Task: estimate the r²SCAN with HSE06 band edges result for interstitial Cu (Cu<sub>i</sub>) in monoclinic hafnia (remark: a lower state may be missing; such peaks were too low in GaN).
Answer: photoluminescence peak energy for radiative recombination of a conduction-band electron with the defect in charge state +2 2.10 eV

Q: What does ωB97M-V//ωB97X-D3(BJ) give for the gas-phase dissociation GeF(dmamp)⁻ (rearranged) → GeF + dmamp⁻ (dmamp: 1-dimethylamino-2-methyl-2-propoxo) (remark: not checked against measurements; the ion is at best metastable; a dipole-bound anion wouldn't show in this basis)?
A: The ΔE<sub>diss</sub>(0 K) is 2.62 eV.

Task: estimate the HSE result for a-In-Ga-Zn-O (In:Ga:Zn = 3:1:1) containing an O_i defect (at a site where it rests at charge 0 as a peroxide ion, with O bonded to Ga at 1.89 Å, In at 2.23 Å, and O bonded to Zn at 2.03 Å, In at 2.24 Å, Fermi level at the conduction band minimum, against ½O2) (remark: a learned potential made the glass; not checked against measurements, and a related check on crystals missed; a single hole may be bound too weakly; one site in one model).
Answer: energy of formation for charge state -1 0.73 eV

Task: estimate the HSE06 + transition-state theory with a kT/h prefactor result for an O vacancy near the interface of amorphous SiO2 on amorphous InGaZnO4 (model 2) (5.3 Å into the amorphous SiO2 from interface 2, total charge +1, reaction: among the atoms of Si-H-Si, a step that breaks O-Si and Si-H and forms Si-Si and O-H) (remark: one path at one site in one model; a more direct path may be much lower; an end point may not be fully relaxed; may include a change elsewhere in the stack; more than one step, with one saddle converged; the products have a lower arrangement; not checked against measurements).
Answer: log10 of the reverse-reaction rate per second with zero-point vibrational energy correction, 125 °C -3.7 and log10 of the reverse-reaction rate per second with zero-point vibrational energy correction, 400 °C 3.3

Task: estimate the r²SCAN+rVV10 result for Ba-doped polar orthorhombic ZrO<sub>2</sub> (Pca2₁) with Ba on 3.12% of cation sites and charge-compensating vacancies on 1.56% of O sites ((111) epitaxial film, biaxial strain of +3%, alloy modelled by one Zr<sub>31</sub>BaO<sub>63</sub> SQS, spatially uniform switching via a tetragonal structure) (remark: not checked against measurements; the tetragonal structure is distorted; the reversed state isn't stable).
Answer: barrier to reach the tetragonal phase 13.2 meV per formula unit

Q: What does r²SCAN on HSE06 geometries give for a Cu dopant on a Zr site (Cu<sub>Zr</sub>) in baddeleyite (zirconium dioxide) (charge +2, spin 3/2, about C1 symmetry, nucleus: O with 3 Zr at 2.19 to 2.27 Å, 6.23 Å from the atom with the most spin) (remark: a lower, rearranged state exists; the ground state is unsure; in a test radical the isotropic part was over 25% off the all-electron value)?
A: The isotropic hyperfine parameter a for ¹⁷O is -27.3 MHz and the ¹⁷O anisotropic HFCC A<sub>aniso</sub> (A∥ = A<sub>iso</sub> + 2A_aniso) is -34.4 MHz.

Q: What does DFT-LDA give for an SnS-type monolayer of GeS (at -1% biaxial strain, in a form with the polar displacement turned along the zigzag axis, on the polar form's lattice) (remark: not checked against measurements)?
A: The ΔE vs. the polar structure is 59.87 meV per 4-atom cell.

Task: estimate the rev-vdW-DF2 result for the reaction Ru(CH3NC(CH3)NCH2)(Me-amd)(CO)2* → Ru(Me-amd)(CO)2* + CH3NC(CH3)NCH2* on Ru(10-15) (Me-amd: N,N'-dimethylacetamidinate) (remark: this method missed its lab check; further bonds break past the saddle).
Answer: E<sub>TS</sub> − E<sub>IS</sub>, with the adsorbed reactant as initial state 0.44 eV

Q: What does GGA-PBEsol give for C at the Σ5 symmetric tilt grain boundary on the (210) plane with [001] tilt axis in fcc Cu (1 solute atom per 0.86 nm²) (remark: only its sign in r2SCAN was checked against measurements)?
A: The ΔW<sub>sep</sub> per solute atom (Rice-Wang), solute at the most stable site of either fracture surface, negative for embrittlement is 0.17 eV.

Q: What does RPBE on rescaled r²SCAN geometries give for migration of the O interstitial in Ni<sub>2</sub>Si (dinickel silicide) [Pnma, no. 62] (remark: not checked against measurements)?
A: The migration energy for three-dimensional diffusion excluding zero-point energy is 1.07 eV and the migration energy E<sub>m</sub> for three-dimensional diffusion including r2SCAN ZPE is 1.07 eV.

Task: estimate the transition-state theory with Eckart tunneling on ωB97M-V//ωB97X-D3(BJ) result for the gas-phase reaction Si(CH3)3(OCH3) + cyclo[OSiH2OSiH2] → Si(CH3)3(OSiH2OSiH2OCH3) (second reactant: a molecular model of a siloxane ring of two Si; surface modeled: silica) (remark: not checked against measurements).
Answer: log10 of the per-collision reaction probability at 100 °C in the high-pressure limit -10.4, log10 of the per-collision reaction probability at 200 °C in the high-pressure limit -9.7, log10 of the per-collision reaction probability at 300 °C in the high-pressure limit -9.1 and log10 of the per-collision reaction probability at 400 °C in the high-pressure limit -8.7

Q: What does HSE06 on r²SCAN+rVV10 geometries give for layered hexagonal (held flat) AlN with Ca on 8.33% of the cation sites and Si on 8.33% of the cation sites (clamped to the wurtzite phase's (0001) plane at -2% biaxial strain, one quasi-random Al40Ca4Si4N48 cell) (remark: this method missed its lab check)?
A: The computed bandgap (counting any defect levels) is 4.28 eV.